Simulation summary

Calculations on Ni on Ru's site at the coherent twin boundary on (10-12) in ruthenium metal (Ru) in P63/mmc, #194 with PBEsol on r2SCAN geometries (remark: not checked against measurements; the reference site may not be converged) yield a segregation energy E_seg at the fault-plane site with the smaller atomic volume, negative if segregation is favourable of -0.507 eV.